With DFT (r2SCAN), we obtain for RbCuPdTe5 [P2_1/m] a power loss per hot electron to polar optical phonons of 0.240 eV/ps, a hot-electron mass of 1.091 m₀ and an inverse effective dielectric constant (1/ε_∞ − 1/ε_0) for carrier cooling of 0.0306. Calculations on Na2ZnSe2 [Cmc2_1] with r2SCAN+rVV10 yield a power loss per hot electron to polar optical phonons of 1.461 eV/ps, a polar optical phonon (POP) emission time τ_em for hot electrons of 12.6 fs, a hot-electron mass of 0.217 m₀, a hot-hole −dE/dt from polar LO-phonon emission of 4.303 eV/ps, a hot-hole polar optical phonon emission time of 4.3 fs and a hot-hole effective mass m_h* of 1.398 m₀. With r2SCAN+rVV10, we obtain for Cs2Te2 [Immm] a power loss per hot electron to polar optical phonons of 0.571 eV/ps, a polar optical phonon (POP) emission time τ_em for hot electrons of 6.9 fs, a hot-electron mass of 0.394 m₀ and an inverse effective dielectric constant (1/ε_∞ − 1/ε_0) for carrier cooling of 0.0949. Calculations on cadmium hydroxide (Cd(OH)2) [P-3m1] with DFT (r2SCAN) yield a power loss per hot electron to polar optical phonons of 11.228 eV/ps, a polar optical phonon (POP) emission time τ_em for hot electrons of 4.9 fs, a hot-electron mass of 0.357 m₀ and an inverse effective dielectric constant (1/ε_∞ − 1/ε_0) for carrier cooling of 0.1720. Calculations on Ba2ZnN2 [I4/mmm] with r2SCAN+rVV10 yield a power loss per hot electron to polar optical phonons of 7.308 eV/ps, a polar optical phonon (POP) emission time τ_em for hot electrons of 5.0 fs, a hot-electron mass of 0.702 m₀ and an inverse effective dielectric constant (1/ε_∞ − 1/ε_0) for carrier cooling of 0.1216. With r2SCAN+rVV10, we obtain for KGeAs [P3m1] a power loss per hot electron to polar optical phonons of 0.154 eV/ps, a polar optical phonon (POP) emission time τ_em for hot electrons of 71.6 fs, a hot-electron mass of 0.128 m₀, a hot-hole −dE/dt from polar LO-phonon emission of 0.298 eV/ps, a hot-hole polar optical phonon emission time of 37.0 fs and a hot-hole effective mass m_h* of 0.452 m₀.